According to RPBE on rescaled r2SCAN geometries, a substrate-free layer, 0.62 nm thick, parallel to the (010) plane of TiSi2 in Fddd, No. 70 (with a the shortest axis and c the longest, 9 atomic layers, both faces Si-terminated and cut 0.72 Å above the next Ti layer, 300 K, current along [100]) (remark: not checked against measurements) has a conductance per unit width in the ballistic limit of 3.98 G₀/nm, a ballistic conductance per unit cross-sectional area of 0.494 ×10¹⁵ S/m², a bulk-normalized ballistic conductance per area of 0.747 and a conductivity relative to bulk at the same constant relaxation time of 0.468. According to r2SCAN meta-GGA, a substrate-free layer, 3.05 nm thick, parallel to the (10-10) plane of Ru in P6_3/mmc, No. 194 (26 atomic layers, both faces Ru-terminated and cut 0.78 Å above the next layer, 300 K, current along [1-210]) (remark: not checked against measurements; magnetic here, unlike the bulk, perhaps spuriously; functionals differ widely on its moments) has a conductance per unit width in the ballistic limit of 49.2 G₀/nm, a ballistic conductance per unit cross-sectional area of 1.25 ×10¹⁵ S/m², a bulk-normalized ballistic conductance per area of 0.857, a conductivity relative to bulk at the same constant relaxation time of 0.727 and a G↑/(G↑ + G↓) in the ballistic limit (↑ = majority spin) of 51 %. According to PBEsol + non-self-consistent spin-orbit coupling on rescaled r2SCAN geometries, a substrate-free layer, 1.81 nm thick, parallel to the (110) plane of MoSi2 in I4/mmm, No. 139 (8 atomic layers, 300 K, current along [1-1-1]) (remark: not checked against measurements) has a ballistic electrical conductance per unit width with a rigid -0.2 eV shift of the Fermi level of 5.72 G₀/nm, a ballistic electrical conductance per unit width with a rigid -0.1 eV shift of the Fermi level of 4.81 G₀/nm, a ballistic electrical conductance per unit width with a rigid +0.1 eV shift of the Fermi level of 7.32 G₀/nm and a ballistic electrical conductance per unit width with a rigid +0.2 eV shift of the Fermi level of 7.11 G₀/nm. At the r2SCAN meta-GGA level, a free-standing 1.11 nm thick (0001) film of MoP in P-6m2 (7 atomic layers, both faces Mo-terminated, with 5.5 O atoms/nm² adsorbed in an ordered layer on the top face, 300 K, current along [11-20]) (remark: not checked against measurements) shows a conductance per unit width in the ballistic limit of 6.89 G₀/nm, a ballistic conductance per unit cross-sectional area of 0.480 ×10¹⁵ S/m², a bulk-normalized ballistic conductance per area of 0.800, a conductivity relative to bulk at the same constant relaxation time of 0.348 and a ballistic conductance relative to the clean film along the same crystal direction of 0.850. At the PBEsol on rescaled r2SCAN geometries level, a substrate-free layer, 2.22 nm thick, parallel to the (111) plane of Ir in Fm-3m, No. 225 (10 atomic layers, 300 K, current along [1-21]) (remark: not checked against measurements) shows a conductance per unit width in the ballistic limit of 50.1 G₀/nm, a ballistic conductance per unit cross-sectional area of 1.75 ×10¹⁵ S/m², a bulk-normalized ballistic conductance per area of 0.866 and a conductivity relative to bulk at the same constant relaxation time of 0.728. According to RPBE on rescaled r2SCAN geometries, a substrate-free layer, 1.84 nm thick, parallel to the (010) plane of NiSi in Pnma, No. 62 (11 atomic layers, with 3.5 H atoms/nm² adsorbed in an ordered layer on the top face, 300 K, current along [001]) (remark: not checked against measurements) has a conductance per unit width in the ballistic limit of 8.31 G₀/nm, a ballistic conductance per unit cross-sectional area of 0.345 ×10¹⁵ S/m², a bulk-normalized ballistic conductance per area of 0.705, a conductivity relative to bulk at the same constant relaxation time of 0.396 and a ballistic conductance relative to the clean film along the same crystal direction of 0.821. According to RPBE on rescaled r2SCAN geometries, a substrate-free layer, 2.9 nm thick, parallel to the (110) plane of Mo in Im-3m, No. 229 (13 atomic layers, 300 K, current along [1-1-1]) (remark: not checked against measurements) has a conductance per unit width in the ballistic limit of 47.4 G₀/nm, a ballistic conductance per unit cross-sectional area of 1.26 ×10¹⁵ S/m², a bulk-normalized ballistic conductance per area of 1.03 and a conductivity relative to bulk at the same constant relaxation time of 0.895. At the DFT (PBEsol) level, a substrate-free layer, 1.2 nm thick, parallel to the (110) plane of CoAl in Pm-3m, No. 221 (6 atomic layers, 300 K, current along [1-10]) (remark: not checked against measurements) shows a conductance per unit width in the ballistic limit of 6.54 G₀/nm, a ballistic conductance per unit cross-sectional area of 0.423 ×10¹⁵ S/m², a bulk-normalized ballistic conductance per area of 0.970 and a conductivity relative to bulk at the same constant relaxation time of 0.833. According to PBEsol + non-self-consistent spin-orbit coupling on rescaled r2SCAN geometries, a substrate-free layer, 0.76 nm thick, parallel to the (111) plane of RuSi in Pm-3m, No. 221 (9 atomic layers, both faces Si-terminated, 300 K, current along [10-1]) (remark: not checked against measurements) has a ballistic electrical conductance per unit width with a rigid -0.2 eV shift of the Fermi level of 7.33 G₀/nm, a ballistic electrical conductance per unit width with a rigid -0.1 eV shift of the Fermi level of 7.09 G₀/nm, a ballistic electrical conductance per unit width with a rigid +0.1 eV shift of the Fermi level of 5.84 G₀/nm and a ballistic electrical conductance per unit width with a rigid +0.2 eV shift of the Fermi level of 3.87 G₀/nm. At the PBEsol on rescaled r2SCAN geometries level, a free-standing 0.42 nm thick (110) film of IrAl in Pm-3m (2 atomic layers, 300 K, current along [001]) (remark: not checked against measurements) shows a ballistic electrical conductance per unit width with a rigid -0.2 eV shift of the Fermi level of 6.42 G₀/nm, a ballistic electrical conductance per unit width with a rigid -0.1 eV shift of the Fermi level of 6.19 G₀/nm, a ballistic electrical conductance per unit width with a rigid +0.1 eV shift of the Fermi level of 5.44 G₀/nm and a ballistic electrical conductance per unit width with a rigid +0.2 eV shift of the Fermi level of 5.30 G₀/nm. According to PBEsol on rescaled r2SCAN geometries, a substrate-free layer, 0.71 nm thick, parallel to the (0001) plane of WC in P-6m2, No. 187 (5 atomic layers, both faces W-terminated, 300 K, current along [1-100]) (remark: not checked against measurements) has a ballistic electrical conductance per unit width with a rigid -0.2 eV shift of the Fermi level of 6.00 G₀/nm, a ballistic electrical conductance per unit width with a rigid -0.1 eV shift of the Fermi level of 5.93 G₀/nm, a ballistic electrical conductance per unit width with a rigid +0.1 eV shift of the Fermi level of 5.69 G₀/nm and a ballistic electrical conductance per unit width with a rigid +0.2 eV shift of the Fermi level of 5.54 G₀/nm. At the RPBE on rescaled r2SCAN geometries level, a substrate-free layer, 1.1 nm thick, parallel to the (100) plane of CoSi in P2_13, No. 198 (20 atomic layers, both faces Co/Si-terminated and cut 0.87 Å above the next Co/Si layer, with 5.2 H atoms/nm² adsorbed in an ordered layer on the top face, 300 K, current along the less conductive in-plane <100> axis) (remark: not checked against measurements; functionals differ widely on its moments) shows a conductance per unit width in the ballistic limit of 3.42 G₀/nm, a ballistic conductance per unit cross-sectional area of 0.238 ×10¹⁵ S/m², a bulk-normalized ballistic conductance per area of 3.16, a conductivity relative to bulk at the same constant relaxation time of 2.38, a G↑/(G↑ + G↓) in the ballistic limit (↑ = majority spin) of 53 % and a ballistic conductance relative to the clean film along the same crystal direction of 0.857. At the PBEsol on rescaled r2SCAN geometries level, a substrate-free layer, 1.21 nm thick, parallel to the (110) plane of NiAl in Pm-3m, No. 221 (6 atomic layers, with 8.6 Cl atoms/nm² adsorbed in an ordered layer on the top face, 300 K, current along [1-10]) (remark: not checked against measurements; the adsorbed atoms are so close that they probably repel and overlap) shows a conductance per unit width in the ballistic limit of 10.7 G₀/nm, a ballistic conductance per unit cross-sectional area of 0.682 ×10¹⁵ S/m², a bulk-normalized ballistic conductance per area of 0.662, a conductivity relative to bulk at the same constant relaxation time of 0.473 and a ballistic conductance relative to the clean film along the same crystal direction of 0.767. At the r2SCAN meta-GGA level, a substrate-free layer, 1.14 nm thick, parallel to the (110) plane of Cu in Fm-3m, No. 225 (9 atomic layers, 300 K, current along [1-10]) (remark: not checked against measurements) shows a ballistic electrical conductance per unit width with a rigid -0.2 eV shift of the Fermi level of 17.2 G₀/nm, a ballistic electrical conductance per unit width with a rigid -0.1 eV shift of the Fermi level of 17.5 G₀/nm, a ballistic electrical conductance per unit width with a rigid +0.1 eV shift of the Fermi level of 17.0 G₀/nm and a ballistic electrical conductance per unit width with a rigid +0.2 eV shift of the Fermi level of 17.1 G₀/nm. According to PBEsol on rescaled r2SCAN geometries, a substrate-free layer, 2.36 nm thick, parallel to the (001) plane of NbAs in I4_1md, No. 109 (16 atomic layers, unlike faces with the top one Nb-terminated, 300 K, current along the more conductive in-plane <100> axis) (remark: not checked against measurements) has a conductance per unit width in the ballistic limit of 8.21 G₀/nm, a ballistic conductance per unit cross-sectional area of 0.272 ×10¹⁵ S/m², a bulk-normalized ballistic conductance per area of 5.01, a conductivity relative to bulk at the same constant relaxation time of 3.25 and a G↑/(G↑ + G↓) in the ballistic limit (↑ = majority spin) of 52 %. At the RPBE on rescaled r2SCAN geometries level, a substrate-free layer, 1.3 nm thick, parallel to the (110) plane of Al3Sc in Pm-3m, No. 221 (9 atomic layers, both faces Al-terminated, 300 K, current along [1-10]) (remark: not checked against measurements) shows a ballistic electrical conductance per unit width with a rigid -0.2 eV shift of the Fermi level of 7.02 G₀/nm, a ballistic electrical conductance per unit width with a rigid -0.1 eV shift of the Fermi level of 7.94 G₀/nm, a ballistic electrical conductance per unit width with a rigid +0.1 eV shift of the Fermi level of 7.17 G₀/nm and a ballistic electrical conductance per unit width with a rigid +0.2 eV shift of the Fermi level of 7.41 G₀/nm. At the PBEsol + non-self-consistent spin-orbit coupling on rescaled r2SCAN geometries level, a substrate-free layer, 0.62 nm thick, parallel to the (100) plane of Au in Fm-3m, No. 225 (3 atomic layers, 300 K, current along [011]) (remark: not checked against measurements) shows a conductance per unit width in the ballistic limit of 7.93 G₀/nm, a ballistic conductance per unit cross-sectional area of 1.00 ×10¹⁵ S/m², a bulk-normalized ballistic conductance per area of 1.09 and a conductivity relative to bulk at the same constant relaxation time of 1.08. At the RPBE on rescaled r2SCAN geometries level, a substrate-free layer, 0.4 nm thick, parallel to the (100) plane of Al in Fm-3m, No. 225 (2 atomic layers, 300 K, current along [011]) (remark: not checked against measurements) shows a conductance per unit width in the ballistic limit of 8.44 G₀/nm, a ballistic conductance per unit cross-sectional area of 1.61 ×10¹⁵ S/m², a bulk-normalized ballistic conductance per area of 1.12 and a conductivity relative to bulk at the same constant relaxation time of 0.976. At the r2SCAN meta-GGA level, a substrate-free layer, 3.13 nm thick, parallel to the (100) plane of RuAl in Pm-3m, No. 221 (21 atomic layers, both faces Al-terminated, 300 K, current along [010]) (remark: not checked against measurements) shows a ballistic electrical conductance per unit width with a rigid -0.2 eV shift of the Fermi level of 51.5 G₀/nm, a ballistic electrical conductance per unit width with a rigid -0.1 eV shift of the Fermi level of 47.6 G₀/nm, a ballistic electrical conductance per unit width with a rigid +0.1 eV shift of the Fermi level of 40.0 G₀/nm and a ballistic electrical conductance per unit width with a rigid +0.2 eV shift of the Fermi level of 35.0 G₀/nm. According to PBEsol on rescaled r2SCAN geometries, a substrate-free layer, 0.71 nm thick, parallel to the (110) plane of CuAl2 in I4/mcm, No. 140 (7 atomic layers, both faces Al-terminated and cut 0.77 Å above the next Cu layer, 300 K, current along [001]) (remark: not checked against measurements) has a ballistic electrical conductance per unit width with a rigid -0.2 eV shift of the Fermi level of 8.89 G₀/nm, a ballistic electrical conductance per unit width with a rigid -0.1 eV shift of the Fermi level of 8.69 G₀/nm, a ballistic electrical conductance per unit width with a rigid +0.1 eV shift of the Fermi level of 8.90 G₀/nm and a ballistic electrical conductance per unit width with a rigid +0.2 eV shift of the Fermi level of 8.80 G₀/nm. At the PBEsol + non-self-consistent spin-orbit coupling on rescaled r2SCAN geometries level, a substrate-free layer, 1.1 nm thick, parallel to the (111) plane of Rh in Fm-3m, No. 225 (5 atomic layers, 300 K, current along [1-21]) (remark: not checked against measurements; functionals differ widely on its moments) shows a conductance per unit width in the ballistic limit of 25.4 G₀/nm, a ballistic conductance per unit cross-sectional area of 1.81 ×10¹⁵ S/m², a bulk-normalized ballistic conductance per area of 0.793 and a conductivity relative to bulk at the same constant relaxation time of 0.650. According to PBEsol on rescaled r2SCAN geometries, a free-standing 0.61 nm thick (111) film of CoSi2 in Fm-3m (6 atomic layers, both faces Si-terminated and cut 0.77 Å above the next Co layer, with 8.2 O atoms/nm² adsorbed in an ordered layer on the top face, 300 K, current along [1-21]) (remark: not checked against measurements) has a ballistic electrical conductance per unit width with a rigid -0.2 eV shift of the Fermi level of 4.94 G₀/nm, a ballistic electrical conductance per unit width with a rigid -0.1 eV shift of the Fermi level of 6.80 G₀/nm, a ballistic electrical conductance per unit width with a rigid +0.1 eV shift of the Fermi level of 6.36 G₀/nm and a ballistic electrical conductance per unit width with a rigid +0.2 eV shift of the Fermi level of 5.74 G₀/nm. According to r2SCAN meta-GGA, a free-standing 4.04 nm thick (110) film of W in Im-3m (18 atomic layers, 300 K, current along [001]) (remark: not checked against measurements) has a ballistic electrical conductance per unit width with a rigid -0.2 eV shift of the Fermi level of 47.0 G₀/nm, a ballistic electrical conductance per unit width with a rigid -0.1 eV shift of the Fermi level of 46.9 G₀/nm, a ballistic electrical conductance per unit width with a rigid +0.1 eV shift of the Fermi level of 50.7 G₀/nm and a ballistic electrical conductance per unit width with a rigid +0.2 eV shift of the Fermi level of 55.3 G₀/nm. At the r2SCAN meta-GGA level, a substrate-free layer, 0.23 nm thick, parallel to the (110) plane of Nb in Im-3m, No. 229 (1 atomic layer, 300 K, current along [1-1-1]) (remark: not checked against measurements) shows a conductance per unit width in the ballistic limit of 7.32 G₀/nm, a ballistic conductance per unit cross-sectional area of 2.42 ×10¹⁵ S/m², a bulk-normalized ballistic conductance per area of 1.31 and a conductivity relative to bulk at the same constant relaxation time of 1.42.